orthorhombic SrMg$_5$In$_2$ in Immm, Ge atom occupying an In lattice site, site fraction 1/6 | MS2 (remark: doubtful: it includes the strain energy of another functional's geometry) | substitution energy -0.43 eV
tetragonal Ga$_2$S$_2$Te in I4$_1$md, As atom occupying a Ga lattice site, site fraction 1/12 | MACE-MPA-0 (machine-learned potential) | substitution energy 2.25 eV
cubic LiAlSi in F$\bar{4}$3m, Sb atom occupying a Si lattice site, site fraction 1/16 | PET-OMat-S (machine-learned potential) | substitution energy 0.26 eV
tetragonal La$_9$AlSn$_2$ in P4/mmm, In atom occupying a Sn lattice site, site fraction 1/4 | r2SCAN+D3(BJ)-ATM | substitution energy 0.68 eV
orthorhombic Ta$_3$Mo$_{13}$ in Amm2, Sc atom occupying a Ta lattice site (site 1 of 2), site fraction 1/6 | r2SCAN (remark: doubtful) | substitution energy 0.92 eV
hexagonal Hf$_5$Ge$_3$ in P6$_3$/mcm, In atom occupying a Hf lattice site (8-fold site), site fraction 1/20 | r2SCAN+D3(BJ)-ATM+SOC | substitution energy 2.22 eV
Si8CGe7 in Pmm2, Ga substituting for Si (site 4 of 6), 1 in 16 | r2SCAN+rVV10 | substitution energy 0.57 eV
rhombohedral Ga$_7$P$_2$As$_4$Sb in R3m, Pb atom occupying a Ga lattice site (site 3 of 7), site fraction 1/21 | PBEsol (remark: doubtful: it relaxed to a cell whose proportions differ from the given one's by over 8%) | substitution energy 1.83 eV
trigonal ScCo$_2$ZnGe$_2$ in P$\bar{3}$m1, Cd atom occupying a Zn lattice site, site fraction 1/6 | LDA (remark: doubtful: it includes the strain energy of another functional's geometry) | substitution energy 1.40 eV
zinc-blende MgSe in F-43m, Ag substituting for Mg, 1 in 27 | r2SCAN | substitution energy 3.78 eV
monoclinic Ti$_8$N$_3$O in C2/m, C atom occupying a N lattice site (site 1 of 2), site fraction 1/9 | r2SCAN | substitution energy 2.06 eV
hexagonal V$_5$P$_3$ in P6$_3$/mcm, Te atom occupying a P lattice site, site fraction 1/12 | r2SCAN | substitution energy 3.81 eV
Zr2Cu2P3 in P-1, O substituting for P (next to 4 Cu and 3 Zr), 1 in 12 | HSE06 | substitution energy -1.19 eV
beta-mercury sulfide in F$\bar{4}$3m, Ni atom occupying a Hg lattice site, site fraction 1/16 | r2SCAN (remark: doubtful: the run may have ended in a false, metastable or unconverged electronic or spin state) | substitution energy 0.19 eV
CuAl2-type Ta$_2$Ni in I4/mcm, In atom occupying a Ni lattice site, site fraction 1/8 | HSE06 (remark: doubtful: it includes the strain energy of another functional's geometry) | substitution energy 2.07 eV
rhombohedral Hf$_2$Ta$_2$WC$_5$ in R$\bar{3}$m, Mo atom occupying a W lattice site, site fraction 1/4 | SevenNet-l3i5 (machine-learned potential) | substitution energy -0.38 eV
Ca3Zn4 in C2/m, Li substituting for Zn (8-fold site), 1 in 20 | r2SCAN | substitution energy 0.56 eV
tetragonal MgLa$_2$N$_2$ in I4/mmm, Mn atom occupying a Mg lattice site, site fraction 1/5 | rMS-RPBEl (remark: doubtful: it includes the strain energy of another functional's geometry) | substitution energy -0.07 eV
Ca2Mg3Ir in P63/mmc, Na substituting for Ca, 1 in 12 | r2SCAN | substitution energy 0.65 eV
trigonal Ta$_2$Nb$_2$W$_7$Mo in P3m1, Hf atom occupying a Nb lattice site (14-fold site), site fraction 1/6 | LDA (remark: doubtful: it includes the strain energy of another functional's geometry) | substitution energy 0.23 eV
Ra2CaBi2 in Cc, Sr substituting for Ra (5-fold site), 1 in 12 | r2SCAN | substitution energy 0.20 eV
tetragonal Sc$_4$RuPd$_3$ in P4/mmm, Ir atom occupying a Ru lattice site, site fraction 1/4 | vdW-DF2 (remark: doubtful: it includes the strain energy of another functional's geometry) | substitution energy -0.82 eV
thortveitite-type Ca2As2O7 in C2/m, Ge substituting for As, 1 in 6 | PBEsol (remark: doubtful: two programs disagree under PBEsol) | substitution energy 1.14 eV
n = 2 Ruddlesden–Popper Sr$_3$Ti$_2$O$_7$, Ir atom occupying a Sr lattice site (9-fold site), site fraction 1/12 | r2SCAN | substitution energy 8.48 eV
tetragonal Pt$_6$AgIn in P4/mmm, Ni atom occupying an Ag lattice site, site fraction 1/4 | AM05 (remark: doubtful: it includes the strain energy of another functional's geometry) | substitution energy -0.33 eV
Hf6Zr2CN7 in Pmmm, P substituting for N (site 5 of 5), 1 in 14 | optB88-vdW (remark: doubtful: it includes the strain energy of another functional's geometry) | substitution energy 3.61 eV
monoclinic ZrTiAu$_6$ in C2/m, Na atom occupying a Zr lattice site, site fraction 1/4 | HSE06 | substitution energy 1.34 eV
A15 Mo3Si in Pm-3n, Rh substituting for Si, 1 in 8 | PBEsol | substitution energy 1.37 eV
orthorhombic TiPdSi in Pnma, As atom occupying a Si lattice site, site fraction 1/16 | TM (remark: doubtful: it includes the strain energy of another functional's geometry) | substitution energy 0.19 eV
orthorhombic Cd$_3$HgSe$_2$Te$_2$ in Cmm2, Sb atom occupying a Te lattice site, site fraction 1/8 | r2SCAN (remark: doubtful) | substitution energy 1.58 eV
hexagonal CoPd$_2$Ni in P$\bar{6}$m2, Pt atom occupying a Ni lattice site, site fraction 1/9 | r2SCAN | substitution energy -0.52 eV
NiAs-type ScTe in P63/mmc, W substituting for Sc, 1 in 24 | vdW-DF-cx (remark: doubtful: it includes the strain energy of another functional's geometry) | substitution energy 4.63 eV